Crystal & Space group & System & Functional & Remark & Result \\
\hline
wurtzite AlN & P63mc & Ru on Al's site, charge -1, spin 1, about C3v symmetry, nucleus: N with 3 Al at 1.82 to 1.85 Å and 1 Ru at 2.12 Å, 2.12 Å from the atom with the most spin, mean of 3 alike & r2SCAN on HSE06 geometries & the ground state is unsure; in a test radical the isotropic part was over 25% off the all-electron value & isotropic ¹⁴N hyperfine coupling a 5.38 MHz; axial ¹⁴N hyperfine coupling b (A∥ = a + 2b) -1.53 MHz \\
h-BN & - & nearest-neighbor Be$_{\mathrm{B}}$–Be$_{\mathrm{B}}$ pair, at the measured lattice, charge -1, spin 1/2, about C2 symmetry, nucleus: N with 2 B at 1.41 Å and 1 Be at 1.56 Å, 2.59 Å from the atom with the most spin, mean of 2 alike & PBEsol on HSE06 geometries & - & isotropic ¹⁴N hyperfine coupling a 6.34 MHz; axial ¹⁴N hyperfine coupling b (A∥ = a + 2b) 4.05 MHz; quadrupole coupling eQVzz/h of ¹⁴N -1.78 MHz; net spin on the atom (in its Voronoi cell) 0.072 electrons \\
α-GaN & - & nearest-neighbor F$_{\mathrm{N}}$–F$_{\mathrm{N}}$ pair, charge +1, spin 1/2, about C1 symmetry, nucleus: N with 4 Ga at 1.94 to 1.95 Å, 1.95 Å from the atom with the most spin & PBEsol on HSE06 geometries & this charge is never the stable one & isotropic ¹⁴N hyperfine coupling a 26.8 MHz; axial ¹⁴N hyperfine coupling b (A∥ = a + 2b) 2.97 MHz; net spin on the atom (in its Voronoi cell) 0.069 electrons \\